DFT results

Al2In3P4Sb in P1, no. 1 by DFT-PBEsol -> lattice parameter a 4.116 angstrom, lattice parameter b 5.806 angstrom, lattice parameter c 10.96 angstrom
fcc Pa, lanthanum on a lattice site, 1 in every 27 substituted by DFT (r2SCAN) -> lattice parameter a 4.660 angstrom, average nearest-neighbor distance at the 12-coordinate dopant site 3.306 angstrom, ΔV_atom/V_atom 0.580 %